Computed values

formula & case & theory & remark & distance between the attacked Ge and the leaving Se [Å] & Ge–F distance (attacked atom to the molecule's F) [Å] & d(F_molecule–H_transferred) [Å] & r(leaving Se···transferred H) [Å] \\
\hline
a-GeSe & reaction Ge-Se + HF → Ge-F + H-Se of one molecule with one Ge-Se bond, at one 2.4 Å bond picked for a low product, with the attacked Ge bonded to 4 Se, and the leaving Se to 2 Ge at an angle of 94° to the bond, in the product & r2SCAN+rVV10 & a learned potential made the glass & 3.98 & 1.76 & 3.54 & 1.50 \\